Calculated properties

Hf3Sn2S2Se8 (space group P-3m1), gallium-on-tin substitution (Ga_Sn), substituted fraction x = 1/6 | HSE06+D3(BJ) (remark: doubtful: the run may have ended in a false, metastable or unconverged electronic or spin state) | theoretical largest energy gap near the Fermi level: 0.617 eV | theoretical E_gap (HOMO-LUMO): 0.000 eV | net magnetic moment of the simulation cell (spin only): 0.000 μ_B | maximum atom-resolved spin moment: 0.080 μ_B
LaAlB2O6 (space group R-3), sulfur-on-oxygen substitution (S_O), doped with 2.38% sulfur | DSH | theoretical largest energy gap near the Fermi level: 7.588 eV | theoretical E_gap (HOMO-LUMO): 7.588 eV
chalcopyrite copper aluminum disulfide, titanium-on-aluminum substitution (Ti_Al), substituted fraction x = 1/8 | r2SCAN+rVV10 | theoretical largest energy gap near the Fermi level: 0.592 eV | theoretical E_gap (HOMO-LUMO): 0.504 eV; vs experimental value: undoped CuAlS2 (chalcopyrite, I-42d): band gap 3.49 eV
Fr2RbScF6 (space group Fm-3m), zirconium-on-scandium substitution (Zr_Sc), substituted fraction x = 1/4 | DD-r2SCANH | theoretical largest energy gap near the Fermi level: 8.356 eV | theoretical E_gap (HOMO-LUMO): 2.708 eV | net magnetic moment of the simulation cell (spin only): 1 μ_B | maximum atom-resolved spin moment: 0.774 μ_B
ordered Cs1.5Rb0.5KBi (space group P3m1) | hybrid DFT (HSE06) | theoretical largest energy gap near the Fermi level: 0.437 eV | theoretical E_gap (HOMO-LUMO): 0.437 eV
PdPt3S4 (space group P4_2/m), iodine-on-sulfur substitution (I_S), substituted fraction x = 1/16 | r2SCAN+rVV10 | theoretical largest energy gap near the Fermi level: 0.402 eV | theoretical E_gap (HOMO-LUMO): 0.000 eV
ordered Cd0.75Zn0.25S0.75Te0.25 (space group P3m1) | hybrid DFT (HSE06) (remark: doubtful) | theoretical largest energy gap near the Fermi level: 0.618 eV
Cs2AsTe3 (space group P21/c), neutral As vacancy, 24-atom cell | DFT (r2SCAN) | theoretical largest energy gap near the Fermi level: 0.671 eV | theoretical E_gap (HOMO-LUMO): 0.426 eV
ordered Hg0.6Zn0.4Te (space group Cm), copper-on-zinc substitution (Cu_Zn), substituted fraction x = 1/6 | hybrid DFT (HSE06) | theoretical largest energy gap near the Fermi level: 0.620 eV | theoretical E_gap (HOMO-LUMO): 0.000 eV
ordered CsCaP0.5As0.5 (space group P4mm), sodium-on-calcium substitution (Na_Ca), substituted fraction x = 1/8 | DD-r2SCANH | theoretical largest energy gap near the Fermi level: 1.915 eV | theoretical E_gap (HOMO-LUMO): 0.494 eV | net magnetic moment of the simulation cell (spin only): 1 μ_B | maximum atom-resolved spin moment: 0.178 μ_B
pyrite-type GeN2, chlorine-on-nitrogen substitution (Cl_N), doped with 12.5% chlorine | hybrid DFT (HSE06) | theoretical largest energy gap near the Fermi level: 2.360 eV | theoretical E_gap (HOMO-LUMO): 2.360 eV
In2GaAsSb2 (space group P-4m2), neutral indium-on-gallium antisite (In_Ga), 24-atom supercell | CAM-B3LYP+SOC | theoretical largest energy gap near the Fermi level: 1.965 eV | theoretical E_gap (HOMO-LUMO): 1.965 eV